We ran Boltzmann equation in r²SCAN, with Be's mass set to 112.4 on BeGeAs2 (I-42d) (temperature: 300, mass of: Be, mass: 112.4) and found that its r2SCAN Boltzmann-transport lattice thermal conductivity κ_lat at 300 K, averaged over x, y and z, with the mass of one element artificially changed is 27.49 W/m-K, its lattice thermal conductivity along the most conductive direction at 300 K (BTE, r2SCAN, atomic mass of one element changed) is 27.78 W/m-K, its lattice thermal conductivity along the least conductive direction at 300 K (BTE, r2SCAN, one element's atomic mass modified) is 26.90 W/m-K, its ratio of maximum to minimum directional lattice thermal conductivity at 300 K from the Boltzmann transport equation with r2SCAN and an altered atomic mass for one element is 1.03, its direction-averaged κL at 300 K without isotope scattering (r2SCAN phonon BTE, modified atomic mass for one element) is 27.84 W/m-K and its average phonon linewidth-to-frequency ratio at 300 K from the r2SCAN Boltzmann transport equation with the mass of one element modified is 0.50 %. When SrLa2BeO5 (Pna21, #33) is calculated with AMSET (on r²SCAN's bands), the electron mobility (μe) in the PD is 2.8 cm² V⁻¹ s⁻¹ and the hole drift mobility in the photodiode is 4.9 cm² V⁻¹ s⁻¹. We ran r²SCANh on chalcopyrite AgAlSe2 and found that its magnetization M is 0.0 μB/atom. When the (201) surface of CaSi2O5 (Pbam) is calculated with DFT-r2SCAN, the surface energy σ is 0.8 J/m2. Experimentally, MgTi2O5 (Cmcm) has a bulk modulus of 165 GPa (karrooite (pseudobrookite type), ordered cations, K' fixed at 4, high-pressure X-ray diffraction). When MgTi2O5 (Cmcm, #63) is calculated with a learned potential, Reuss's bound at 300 K, on a structure that the potential relaxed and DFT didn't, the Reuss-averaged bulk modulus BR at 300 K (ML potential) is 172.8 GPa. We ran DFT-r2SCAN on wurtzite-derived ZnSiN2 and found that its LTC in the direction of easiest heat flow at 300 K from the phonon Boltzmann equation at the r2SCAN level is 60.29 W/m-K. We ran phonons alone in r²SCAN, at 300 K on ZnIn5O8 (F-43m, #216) and found that its r2SCAN electron mean free path at 300 K, including any spin-orbit correction is 17.5 nm and its phonon contribution to the electrical resistivity at 300 K is 25.77 micro-ohm cm. When TaNbB(101) surface (Cmcm, #63) is calculated with r²SCAN+rVV10, the WF is 4.5 eV. We ran a model fitted to full electron-phonon transport (PBEsol, on bands fitted to HSE06's, with spin-orbit coupling) on CuZn2GaTe4 (I-42m) (remark: not converged) and found that its peak directionally averaged thermoelectric power factor for electrons, predicted by a model fit to full matrix elements is 13 μW/(cm K²). We ran DFT-PBEsol on Rh2Pd3 (R-3m) and found that its cell volume per atom is 14 Å³ per atom. When Sc2UO6 (P42/mnm) is calculated with DFT-r2SCAN, the LTC in the direction of easiest heat flow at 300 K from the phonon Boltzmann equation at the r2SCAN level is 9.02 W/m-K. When SrRhO3 (Pnma, #62) is calculated with r²SCAN, from the optical spectrum, the Drude plasma energy ħω_p is 1.88 eV. Experimentally, Er3Fe5O12 (Ia-3d) has a density of 6.87 g/cm³ (garnet, X-ray density). We ran DFT-r2SCAN on Er3Fe5O12 (Ia-3d) and found that its mass density is 6.99 g/cm^3 and its E_compound − E_competing phases is -9 meV atom⁻¹. When KBaLaWO6 (F-43m, #216) is calculated with harmonic phonons in HSE06 (as a correction to r²SCAN's), the HSE06 hybrid-functional frequency of the top Gamma-point mode excluding the LO shift is 879 cm^-1, the HSE06 most negative phonon frequency (0 if no imaginary modes) is -101 cm^-1, the minimum Γ-point optical mode frequency with the HSE06 hybrid functional (imaginary modes negative) is -101 cm^-1, the HSE06 frequency of the lowest cell-doubling zone-boundary mode (imaginary modes shown as negative) is -77 cm^-1 and the phonon ω_max (HSE06) is 879 cm^-1. When SrV2O5 (Pmmn, #59) (temperature: 300) is calculated with DFT-HSE06, the four-phonon scattering fraction for heat-carrying phonons at 300 K (BTE, HSE06) is 6.6 % and the Λ at κ_cum/κL = 0.5 (HSE06 phonon BTE, 300 K) is 23.7 nm. We ran DFT-r2SCAN on PrCr2Si2C(001) surface (P4/mmm, #123) and found that its WF is 2.4 eV.